DFT results

| Formula | Symmetry | Theory | Formation energy [eV atom⁻¹] |
|---|---|---|---|
| Pb2SbI | R-3m | r2SCAN+rVV10 | -0.33 |
| Y2Ta3Ge4 | Pnma | DFT-r2SCAN | -0.71 |
| BeAl2Te4 | I-4 | DFT-HSE06 | -0.55 |
| Zn2GeAs4 | Pnma | DFT-r2SCAN | -0.17 |